Crystal	Space group	System	Functional	Remark	Formation energy [eV]
nickel silicide (Ni5Si3)	P6_3/mcm, No. 193	neutral V_Ni (5-fold site), supercell size: 32 atoms, chemical potential limit: Ni-rich	MACE-MPA-0 (machine-learned potential)	-	0.94
samarium nickel silicide (SmNi2Si2)	I4/mmm, No. 139	neutral Si_Ni, 25-atom cell, μi = μi(pure element)	PBEsol	-	0.43
magnesium cadmium zinc oxide (MgCd3Zn2O6)	Cm, No. 8	neutral H_i, 24-atom cell, μi = μi(pure element)	LDA	doubtful: it includes the strain energy of another functional's geometry	-0.27
ZnCd7SeTe7	R3m, No. 160	neutral V_Cd (site 3 of 7), 48-atom cell, μi = μi(pure element)	rev-vdW-DF2	doubtful: it includes the strain energy of another functional's geometry	1.97